DFT results

r2SCAN molecular dynamics predicts that the recoil ejection of TiO from the surface of bare TiN(100) modified by O replacing N (2.8 per square nanometre) (kick along the outward normal to the group TiO as a whole with ligands that it shared with its neighbours, which has 3 Ti-N, 1 Ti-O and 4 O-Ti bonds to the surface and whose Ti lies 0.22 Å below the highest atom, 0.71 nm² cell at 0 K, one trajectory after a recoil of 11.07 eV) has a local moment μ(TiO) (within atomic spheres, t = 9.24 fs) of 0.77 μ_B, a local moment μ(TiO) (within atomic spheres, t = 19.42 fs) of 1.13 μ_B, a local moment μ(TiO) (within atomic spheres, t = 30.68 fs) of 1.35 μ_B, a local moment μ(TiO) (within atomic spheres, t = 43.76 fs) of 1.22 μ_B, a local moment μ(TiO) (within atomic spheres, t = 59.07 fs) of 1.22 μ_B and a local moment μ(TiO) (within atomic spheres, t = 78.57 fs) of 1.46 μ_B.